| crystal | space group | system | method | remark | result |
|---|---|---|---|---|---|
| MoSi2 | I4/mmm, no. 139 | C11b structure, (110)[1-11] shear at a constant hydrostatic pressure of 8 GPa, other stress components relaxed, stress and strain relative to the hydrostatic state | r2SCAN | - | length of the most stretched Si–Si bond at 0% shear strain 2.593 Å; length of the most stretched Si–Si bond at 1.4% shear strain 2.609 Å; length of the most stretched Si–Si bond at 3.5% shear strain 2.635 Å; length of the most stretched Si–Si bond at 7% shear strain 2.682 Å; length of the most stretched Si–Si bond at 10.5% shear strain 2.732 Å; length of the most stretched Si–Si bond at 14% shear strain 2.784 Å |
| Fe substituting for Pt in free-standing monolayer 1T-PtSe2 | - | - | rev-vdW-DF2 | - | favored charge state with the Fermi energy at the gap centre 0.00 e |
| amorphous Ga-Zn oxide (Ga:Zn = 1:2) | - | O atom (bonded to 2 Ga and 1 Zn; to 3 Ga without the defect; 3.82 Å from the defect) at interstitial H (charge -1; as a hydroxyl; nearest metals Ga at 2.3 Å, Zn at 2.4 Å, Ga at 2.7 Å, Ga at 2.8 Å and Zn at 2.9 Å) | HSE06 on r2SCAN geometries | such values missed their lab check; a learned potential made the glass; metals trap two of the electrons, and in HSE06 such forms are almost never as stable as charge +1 | nuclear quadrupole coupling constant C_Q of ¹⁷O 6.39 MHz |
| an extra Ru atom in amorphous Zr41Si11N48 | - | relaxed from the largest voids, mean over sites | r2SCAN | a learned potential made the glass | QTAIM charge of Ru at the equilibrium position -0.77 e; Bader volume of Ru at rest 21.2 Å^3; m_Ru at the local minimum 0.0 μB; nearest-neighbor distance of Ru in the relaxed structure 2.13 Å |